First-principles data

TaMo2WCN3 (P3m1) by revPBE+SOC (remark: doubtful: it includes the strain energy of another functional's geometry) => enthalpy of formation -0.29 eV per atom
LaThW2B8 (Amm2) by DFT (r2SCAN) => enthalpy of formation -0.52 eV per atom
Al2 Hf1 O5 (Cmcm) by DFT (PBE) (remark: doubtful: it includes the strain energy of another functional's geometry) => enthalpy of formation -3.15 eV per atom
Mo1 N2 W1 (P3m1) by PET-MAD-S 1.6 (machine-learned potential) => enthalpy of formation -0.21 eV per atom